Within SG4, ZrHgS2 in R-3m (remark: doubtful: the gap is so narrow that the bands may be inverted) is found to have a mean electron mass of 0.44 m_e.

Within PBEsol, Ti₂Zr₂Ca₂SrBaO₁₂ in R3m is found to have a mean electron mass of 0.96 m_e.

Within r2SCAN, Sr2Ga2TaNbO10 in P-1 is found to have a mean electron mass of 0.92 m_e.

Cs2Li3At5 in C2/m was studied in HSEsol, where its mean electron mass equals 0.25 m_e.

V₂Pd₃S₈ in P3̄m1 was studied in vdW-DF, where its mean electron mass equals 0.84 m_e.

A freestanding sheet of Pb₂KC₂O₆F in P6₃/mmc (thickness of 2 layers) was studied in vdW-DF-C09, where its mean electron mass equals 0.94 m_e.

GaInF₆ in R3̄ was studied in r2SCAN, where its mean electron mass equals 0.51 m_e.

Mg2SeTe in R-3m was studied in PBEsol, where its mean electron mass equals 0.24 m_e.

Zn₂K₂Rb₂SiGe in Amm2 was studied in PBEsol, where its mean electron mass equals 0.49 m_e.

ScSeS in P-1 was studied in LDA (remark: doubtful), where its mean electron mass equals 0.55 m_e.

Within LDA, Ba4SSe3 in R-3m is found to have a mean electron mass of 0.39 m_e.

Within SG4, ScOCl in Pmmn is found to have a mean electron mass of 1.74 m_e.